Calculated properties

Q: What does r²SCAN give for TiSi5O12 (C2, no. 5)?
A: The magnetic moment per atom is 0.00 μB/atom.

Task: estimate the G0W0 from r2SCAN result for stibiocolumbite (NbSbO4) (start: r²SCAN, carriers: holes).
Answer: G₀W₀ quasiparticle hole mass in the direction of smallest mass 1.54 m₀, m_h* (G0W0, heaviest direction) 5.91 m₀, assured valence-band density of states effective mass in the G0W0 approximation 5.01 m₀, G₀W₀ valence-band complexity factor 2.6 and assured G₀W₀ valence-band complexity factor 2.6